First-principles data

amorphous indium gallium zinc oxide with an atomic ratio of In:Ga:Zn = 2:1:2, O atom (neighbours Ga at 1.86 Å (which has 4 O), Zn at 2.00 Å (4 O), In at 2.19 Å (5 O), In at 2.57 Å (4 O); 2.23 Å from the defect) at an O vacancy (charge 0; the missing O was bonded to 2 In and 1 Ga; nearest metals In at 1.5 Å, In at 2.0 Å, Ga at 2.1 Å, Ga at 3.2 Å and Zn at 3.4 Å)
functional: HSE06 on r2SCAN geometries
remark: such values missed their lab check; a learned potential made the glass; the sign means little, as η is near 1
¹⁷O NMR quadrupolar coupling parameter C_Q: 3.57 MHz
electric-field-gradient (EFG) asymmetry η: 0.86

amorphous gallium zinc oxide with an atomic Ga:Zn ratio of 5:1, O atom (bonded to 2 Ga and 1 Zn; 3.74 Å from the defect) at interstitial H (charge -1; as H on metal; nearest metals Zn at 1.7 Å, Ga at 1.7 Å, Ga at 2.6 Å, Ga at 2.6 Å and Ga at 3.3 Å)
functional: LAK on r2SCAN geometries
remark: such values missed their lab check; a learned potential made the glass; usually not the lowest form at this charge
¹⁷O NMR quadrupolar coupling parameter C_Q: 5.23 MHz

amorphous indium gallium zinc oxide with an atomic ratio of In:Ga:Zn = 2:3:1, O atom (bonded to 1 In, 1 Ga and 2 Zn at 1.91 to 2.19 Å), defect-free, melt-quenched sample 6
functional: r²SCAN
remark: such values missed their lab check; a learned potential made the glass
¹⁷O NMR quadrupolar coupling parameter C_Q: 2.20 MHz
electric-field-gradient (EFG) asymmetry η: 0.74

amorphous indium gallium zinc oxide with an atomic ratio of In:Ga:Zn = 2:1:3, O atom (bonded to 3 In and 1 Zn; 3.88 Å from the defect) at an O vacancy (charge +2; the missing O was bonded to 2 In and 2 Zn; nearest metals Zn at 2.1 Å, In at 2.3 Å, In at 2.3 Å, Zn at 2.4 Å and Zn at 3.5 Å)
functional: r²SCAN
remark: such values missed their lab check; a learned potential made the glass
¹⁷O NMR quadrupolar coupling parameter C_Q: -1.76 MHz
electric-field-gradient (EFG) asymmetry η: 0.61

InGaZnO$_4$ quenched into the amorphous state at 270 K ps⁻¹, O atom (bonded to 2 In and 1 Ga; 3.38 Å from the defect) at an O vacancy with one H 4.6 Å away (charge +1; as H on metal; the missing O was bonded to 1 In and 3 Zn; the metals nearest to the vacant site are Zn at 1.9 Å, Zn at 2.3 Å, In at 2.6 Å, Zn at 2.9 Å and Ga at 3.2 Å)
functional: HSE06 on r2SCAN geometries
remark: such values missed their lab check; a learned potential made the glass; includes a lasting rearrangement of the glass
¹⁷O NMR quadrupolar coupling parameter C_Q: 2.48 MHz

amorphous indium gallium oxide with an atomic In:Ga ratio of 1:2, O atom (bonded to 3 Ga; 2.76 Å from the defect) at an O vacancy (charge 0; the missing O was bonded to 2 In and 1 Ga; nearest metals Ga at 1.6 Å, In at 1.7 Å, In at 2.7 Å, In at 2.9 Å and Ga at 3.4 Å)
functional: r²SCAN
remark: such values missed their lab check; a learned potential made the glass; the sign means little, as η is near 1
¹⁷O NMR quadrupolar coupling parameter C_Q: -4.53 MHz
electric-field-gradient (EFG) asymmetry η: 0.96

amorphous indium gallium zinc oxide with an atomic ratio of In:Ga:Zn = 5:1:3, O atom (bonded to 2 In and 1 Ga; 2.82 Å from the defect) at interstitial H (charge -1; as H on metal; nearest metals In at 1.8 Å, In at 1.9 Å, Zn at 2.8 Å, Ga at 2.9 Å and Zn at 3.2 Å)
functional: r²SCAN
remark: such values missed their lab check; a learned potential made the glass; usually not the lowest form at this charge
¹⁷O NMR quadrupolar coupling parameter C_Q: 5.23 MHz
electric-field-gradient (EFG) asymmetry η: 0.21

amorphous indium gallium oxide with an atomic In:Ga ratio of 2:1, O atom (of a hydroxyl; neighbours Ga at 2.00 Å (which has 5 O), In at 2.30 Å (6 O), In at 2.50 Å (5 O); H at 0.970 Å; 0.97 Å from the defect) at interstitial H (charge -1; as a hydroxyl; nearest metals Ga at 2.4 Å, In at 2.7 Å, In at 2.8 Å, Ga at 2.8 Å and In at 3.0 Å)
functional: r²SCAN
remark: such values missed their lab check; a learned potential made the glass; it may ionize in a larger cell; metals trap two of the electrons, and in HSE06 such forms are almost never as stable as charge +1
¹⁷O NMR quadrupolar coupling parameter C_Q: -6.87 MHz
electric-field-gradient (EFG) asymmetry η: 0.27

amorphous gallium zinc oxide with an atomic Ga:Zn ratio of 2:1, O atom (bonded to 1 Ga and 2 Zn; 2.79 Å from the defect) at interstitial H (charge -1; as a hydroxyl; nearest metals Zn at 2.3 Å, Ga at 2.5 Å, Ga at 3.1 Å, Zn at 3.4 Å and Ga at 3.4 Å)
functional: r²SCAN
remark: such values missed their lab check; a learned potential made the glass; metals trap two of the electrons
¹⁷O NMR quadrupolar coupling parameter C_Q: 5.97 MHz
electric-field-gradient (EFG) asymmetry η: 0.65

amorphous In-Ga-Zn oxide (In:Ga:Zn = 1:4:1), O atom (bonded to 3 Ga; 2.80 Å from the defect) at an O vacancy holding two H (charge 0; as two H on metals; the missing O was bonded to 3 Ga and 1 Zn; nearest metals Ga at 1.7 Å, Ga at 2.0 Å, Ga at 2.4 Å, Zn at 2.7 Å and Ga at 3.5 Å)
functional: r²SCAN
remark: such values missed their lab check; a learned potential made the glass
¹⁷O NMR quadrupolar coupling parameter C_Q: 3.15 MHz
electric-field-gradient (EFG) asymmetry η: 0.45

amorphous In-Ga-Zn oxide (In:Ga:Zn = 4:1:1), O atom (bonded to 4 In; 3.28 Å from the defect) at an O vacancy holding one H (charge +1; as H on metal; the missing O was bonded to 4 In; nearest metals In at 2.1 Å, In at 2.3 Å, In at 2.5 Å, In at 2.6 Å and Ga at 3.3 Å)
functional: HSE06 on r2SCAN geometries
remark: such values missed their lab check; a learned potential made the glass
¹⁷O NMR quadrupolar coupling parameter C_Q: 3.23 MHz

amorphous indium gallium oxide with an atomic In:Ga ratio of 1:1, O atom (bonded to 2 In and 1 Ga; 3.29 Å from the defect) at an O vacancy holding one H (charge +1; as H on metal; the missing O was bonded to 3 In and 1 Ga; nearest metals Ga at 1.9 Å, In at 2.3 Å, In at 2.6 Å, In at 2.7 Å and Ga at 3.6 Å)
functional: HSE06 on r2SCAN geometries
remark: such values missed their lab check; a learned potential made the glass
¹⁷O NMR quadrupolar coupling parameter C_Q: 1.93 MHz